First-principles data

cubic CaSiO3 perovskite (No. 221)
functional: RPA@r2SCAN
formation energy: -3.12 eV/atom
observed: CaSiO3 (phase not stated): formation enthalpy = -1584 kJ/mol (298 K)

HfTiZn2 (P4mm)
functional: HSE06 hybrid DFT
formation energy: -0.14 eV/atom

trigonal Ag1 Ni1 Pd1 Sn2 (No. 156)
functional: DFT (PBEsol)
formation energy: -0.26 eV/atom

cubic C4 Nb3 Zr1 (No. 221)
functional: PET-OMAD-S (machine-learned potential)
formation energy: -0.72 eV/atom

rhombohedral Al8 Nb3 Y1 (No. 160)
functional: DFT (PBEsol)
formation energy: -0.31 eV/atom

tetragonal Rh2 Ti1 Zn1 (No. 123)
functional: HSE06 hybrid DFT
formation energy: -0.97 eV/atom

orthorhombic Mo1 Si2 Ti1 (No. 71)
functional: HSE06 hybrid DFT
remark: doubtful: it includes the strain energy of another functional's geometry
formation energy: -0.37 eV/atom

CoAg5 (Cmmm)
functional: PET-OMat-S (machine-learned potential)
remark: not the ground state
formation energy: 0.22 eV/atom

orthorhombic Al2 O4 Zn1 (No. 74)
functional: DFT-LDA
remark: doubtful: it includes the strain energy of another functional's geometry
formation energy: -2.91 eV/atom
observed: Al2 O4 Zn1 (Fd-3m): formation enthalpy = -2071 kJ/mol (298 K)

Zr3Nb3SiAs2 (P-62m)
functional: HSE06 hybrid DFT
remark: doubtful: it includes the strain energy of another functional's geometry
formation energy: -0.89 eV/atom

rhombohedral ordered AlAs0.8Sb0.2 (No. 160)
functional: DFT (PBEsol)
formation energy: -0.35 eV/atom

hexagonal Cu2 Ta1 W1 (No. 187)
functional: rev-vdW-DF2
remark: doubtful: it includes the strain energy of another functional's geometry
formation energy: 0.36 eV/atom

cubic Sc1 Ti1 W4 (No. 216)
functional: r2SCAN meta-GGA
formation energy: 0.06 eV/atom

orthorhombic ordered Sr2Si0.5Ge0.5O4 (No. 22)
functional: vdW-DF-cx
remark: doubtful: it includes the strain energy of another functional's geometry
formation energy: -2.91 eV/atom

Zr2AgZn (P4/mmm)
functional: RPA@r2SCAN
formation energy: -0.13 eV/atom

monoclinic ordered Mg0.5Hg0.5Te0.25Se0.75 (No. 8)
functional: optB86b-vdW
remark: doubtful: it includes the strain energy of another functional's geometry
formation energy: -0.62 eV/atom